First-principles data

r²SCAN run on Na4SeSO8 in F222, no. 22 finished: average volume per atom = 13.2 A^3/atom
PW91 run on HfZr4N5 in I4/m, no. 87, chlorine incorporated on the nitrogen sublattice (next to 2 Hf and 4 Zr), 1 in 20 (remark: doubtful: it includes the strain energy of another functional's geometry) finished: substitution energy E_sub = 4.48 eV
GGA-PBE run on ZrMoSi in Fmmm, no. 69 finished: near-Fermi-level density of states (DOS, window half-width ≈ 0.2 eV) = 0.778 states/eV per atom
LDA run on zinc-blende AlP, (110)-oriented surface, 3.9 Å film finished: surface energy γ = 0.89 J m⁻²
GGA-PBEsol run on Fe2SiP in Pmc2_1, no. 26, (010)-oriented surface, 11.8 Å film (remark: doubtful) finished: average distance from each atom to its closest neighbor = 2.194 Å, film thickness t from the outermost nuclear positions = 10.85 Å, minimum interatomic distance = 2.113 Å
SevenNet-l3i5 (machine-learned potential) run on GeSi3C in Cm, no. 8 (remark: doubtful: it relaxed to a cell whose proportions differ from the given one's by over 8%; without LO-TO splitting) finished: highest phonon wavenumber at q = 0 (without LO–TO splitting) = 696 cm^-1
LDA run on Ni, thin (111)-oriented layer, about 14 Å thick, with Ru for the outermost Ni finished: workfunction = 5.58 eV
GGA-PBE run on ZrHfGeSiO8 in Pmmm, no. 47 finished: directionally averaged hole effective mass (harmonic mean) = 2.712 m0, modulus of rigidity (Hill average) = 100.4 GPa, Hill-averaged Young's modulus = 258.5 GPa, highest phonon frequency at q = 0 for the cell used in the calculation = 865.8 cm^-1, isotropic Poisson ratio (VRH) = 0.287, aggregate compressional wave velocity VP = 7.371 km/s
GGA-PBE run on Pt5Au3 in I4/mmm, Pd substituting for Au (next to 4 Au and 8 Pt), 1 in 12 finished: substitution energy E_sub = -0.26 eV
MEAM (force field) run on FePd in P6_3/mmc, no. 194 finished: K0 = 173 GPa
GGA-PBEsol run on ZnSiO3 in C2/m, no. 12 finished: minimum interatomic distance = 1.659 Å
GGA-PBEsol run on SnIrO4 in I4_1md, no. 109 finished: a = 6.541 Å, unit-cell edge length c = 6.420 Å, density ρ = 9.066 g/cm³, average distance from each atom to its closest neighbor = 1.998 Å, minimum interatomic distance = 1.989 Å